compound, symmetry, system, functional, remark, result
6-atom W cluster on the bare m-ZrO₂(1̄11) surface, -, unreacted on the surface, r2SCAN+rVV10, this method missed its lab check; rests on an intact structure that is metastable against reacting with the surface, energy change on going from the flat-lying to the heaped or upright form -1.52 eV
SiO₂/Si₀.₇₅Ge₀.₂₅(001) strained to Si, -, "Si dangling bond (backed by two Si and one Ge, a model of the Pb1 centre) with added S near the interface, at a depth of 1.0 Å in the Si₀.₇₅Ge₀.₂₅ from interface 1", HSE06, "one site in one model; the site was built around H, so may be tight; a lower structure may be missing; the passivant also bonds to other atoms; its rebonding leaves an atom further out short of a bond; its depth differs with its charge; not checked against measurements", "energy gain on capture of a free S atom (positive if bound) without change of the charge state +1 4.22 eV; energy gain on capture of a free S atom (positive if bound) without change of the charge state 0 4.08 eV; E_bind(S) (relative to the isolated atom, ε_F at the VBM of Si₀.₇₅Ge₀.₂₅, positive if exothermic) 4.10 eV; BE w.r.t. free S atom (positive = bound, midgap E_F in Si₀.₇₅Ge₀.₂₅) 4.08 eV"
As dangling bond (backed by two Ga and one Al) with added NH2 near the interface of Al2O3 on As-terminated GaAs(001), -, "1.0 Å from interface 2 on the GaAs side, bottom As-terminated GaAs(001) surface in contact with Al₂O₃", r²SCAN, one site in one model; shallow levels aren't counted; a lower structure may be missing; the passivant also bonds to other atoms, charge state stable throughout the band gap of GaAs 0.00 e
gas-phase formation of SiHI₃ and AlHI₂ from SiH₂I₂ and AlI₃ via ligand exchange, -, -, PBE0-D3(BJ)//ωB97X-D3(BJ), not checked against measurements, ΔH_r(T = 298 K) 62.4 kJ/mol
zircon (ZrSiO₄), -, interstitial F, HSE06, a lower state may be missing; the host's gap may be too narrow; the guest may have taken a host atom's site; this method missed its lab check, transition level (-/+) above E_v 2.20 eV; transition level (-/+) below E_c 4.26 eV
a-In-Ga-O (cation ratio In:Ga = 1:2), -, "O atom (bonded to 2 In and 2 Ga; 3.64 Å from the defect) at interstitial H (charge +1; as a hydroxyl; nearest metals Ga at 2.3 Å, Ga at 2.4 Å, In at 2.5 Å, Ga at 3.0 Å and In at 3.0 Å)", r²SCAN, "not checked against measurements; a learned potential made the glass; without the cell's charged background, about 0.2 eV higher per unit of positive charge; with the core hole its sign may differ", "initial-state contribution to the O 1s binding energy shift from the average over O atoms in the defect-free film 0.28 eV; O 1s binding energy shift in the initial-state approximation, relative to the same atom without the defect 0.31 eV"
near-interface H interstitial at Al₂SiO₅ on GaN(0001), -, "2.8 Å into amorphous Al₂SiO₅ from interface 2 (N face, (0001̄), of GaN against Al₂SiO₅), bonded to 1 O at charge +1 and to 1 Al at charge -1, E_F at the GaN VBM, vs. H₂ molecules", HISS, one site in one model; its depth differs with its charge; not checked against measurements, E_form(q = +1) -2.80 eV
anatase TiO₂, -, "Cr atom occupying a Ti lattice site, N↑ − N↓ equivalent to 2 μB at q = +2 and 1 μB at q = +1", HISS, the same atoms are lower as another defect; the spin is unsure; such values missed their lab check, "vertical optical emission energy, conduction band to defect, charge +2 before capture 1.63 eV"
acid dissociation [Pb(C₂O₄)(H₂O)₂] ⇌ [Pb(C₂O₄)(OH)(H₂O)]⁻ + H⁺ in water, -, "ligand, in any protonation state: oxalate", r2SCAN-D4/SMD//B3LYP-D4 with no outer waters and a literature proton hydration energy, the same calculation in ωB97M-V/SMD missed its lab check; the method's mean absolute error on like measurements is 4.0 log units, acid dissociation constant (pKa) at 25 °C 10.0
Ni₂Si, Pnma, "bound He–vacancy pair, with the vacancy on the Ni site,, Ni vacancy plus He, lowest of the inequivalent sites, 5 Si and 8 Ni around it, vacancy formation energy included, He relative to He gas, removed Ni relative to pure Ni", PBEsol on rescaled r2SCAN geometries, not checked against measurements, solution energy E_sol excluding zero-point energy 3.06 eV; solution energy with zero-point vibrational energy (ZPVE) evaluated at the r2SCAN level 3.17 eV
clean Rh(111) single-crystal surface, -, "ordered monolayer of the carboxylic acid C11H5F17O2 (R-COOH → RCOO* + ½ H2, R = 1H,1H,2H,2H-perfluorodecyl), surface density 3.22 molecules per nm², 2 in each cell", BEEF-vdW on rev-vdW-DF2 geometries, not checked against measurements, energy change per molecule on reaction of the gas with the uncoated surface (negative if energy is released) -1.39 eV; substrate workfunction (WF) before SAM deposition 5.36 eV
IrSi, Pnma, Ta atom occupying an Ir lattice site, optB86b-vdW on r2SCAN geometries, not checked against measurements, "defect formation energy of dissolved Ta, chemical potentials fixed by bulk Ta and bulk Ir 0.70 eV"
"splitting of H₂* into 2 H* on NiSi(111) terminated by both Ni and Si, with Cl precoverage of 6.9 per nm²", -, supercell area of 1.16 nm², harmonic transition-state theory on RPBE//rev-vdW-DF2, DFT didn't follow the whole path, "200 °C forward rate constant, log10(k/s⁻¹) 2.2; 300 °C forward rate constant, log10(k/s⁻¹) 3.6; 400 °C forward rate constant, log10(k/s⁻¹) 4.6; decadic logarithm of the reactive sticking coefficient at 300 °C in the absence of blocking by the layer -8.9"
GaAs, -, "antisite As on the Ga sublattice complexed with a B atom occupying a Ga lattice site, charge +1, spin 1/2, about Cs symmetry, nucleus: Ga with 4 As at 2.45 to 2.49 Å, 5.72 Å from the atom with the most spin", HSE06, the isotropic part lacks core polarization, gallium-69 contact hyperfine constant 109 MHz; anisotropic part (A∥ − a_iso)/2 of the ⁶⁹Ga hyperfine interaction 5.07 MHz
amorphous La₂Hf₂O₇ with one added Co atom, -, "+2 charge state, average over supercells", HSE06 on r2SCAN geometries, not checked against measurements; a learned potential made the glass, migration barrier over 10 Å from the lowest-energy site 2.13 eV
diamond (C), -, "substitutional As impurity complexed with a substitutional Be impurity, charge 0, spin 1/2, about C3v symmetry, nucleus: C with 4 C at 1.53 to 1.54 Å, 4.91 Å from the atom with the most spin, mean of 3 alike", PBEsol on HSE06 geometries, -, carbon-13 contact hyperfine coupling 12.9 MHz; ¹³C anisotropic hyperfine parameter b (A∥ = a + 2b) 2.15 MHz; Voronoi atomic spin population ρ 0.017 electrons